Formula; System; Functional; Remark; Bader charge of the reacting F atom in the activated complex [e]; Bader charge of the reacting Sn atom in the activated complex [e]; Bader charge of the reacting Cl atom in the activated complex [e]
amorphous AlOF; ligand transfer F* + SnCl4 → Cl* + SnFCl3, which hands Cl to a top Al atom (originally bonded to 4 F and 2 O), 1.39 nm² cell; r²SCAN+rVV10; "one site of one small amorphous model; the starting site has a lower form"; -0.81; 2.20; -0.83